Compound & Symmetry & Case & Method & Remark & Result \\
\hline
Rb$_{2}$CaZn$_{2}$Se$_{4}$ & C2/m & - & HSE06 & - & ΔE$_{f}$ -1.33 eV atom⁻¹ \\
Ru$_{3}$RhAl$_{4}$ & I4/mmm & - & HISS & - & average DOS within approximately ±0.2 eV of the Fermi level 0.348 states/eV per atom \\
LaAuAs & P6$_{3}$/mmc & Si$_\text{As}$ defect, substituted fraction x = 1/8 & r2SCAN+SOC & - & average DOS within approximately ±0.4 eV of the Fermi level 0.584 states/eV per atom \\
TaNiGa & I4mm & - & PET-OMat-S (machine-learned potential) & without LO-TO splitting & top zone-centre optical mode 225 cm^-1 \\